Simulation summary

According to rev-vdW-DF2, the decomposition SiHCl* → SiH* + Cl* over MnP-structured RhSi (011), Si termination, axes b < a < c (remark: not checked against measurements) has an energy change of the surface reaction, each species adsorbed on its own of -0.04 eV.

At the ωB97M-V//ωB97X-D3(BJ) level, the gas-phase fragmentation of CH2ClBr⁺ to Cl⁺ and neutral CH2Br (remark: not checked against measurements) shows a reaction energy for dissociation at 0 K of 5.94 eV.